Q: What does r²SCAN+D3(BJ) give for In4Ga3Sb7 in R3?
A: The theoretical largest energy gap near the Fermi level is 0.245 eV and the theoretical gap between the highest occupied and lowest unoccupied levels is 0.245 eV.